Computed values

r²SCAN run on Hf3Ti2Ga3H in P63/mcm finished: highest magnetic moment on any atom = 0.52 μ_B, saturation magnetisation μ_0M_s = 0.00 T, Fermi-level spin polarization magnitude = 0.0 %, min(E_non-FM) − EFM = -8 meV per magnetic atom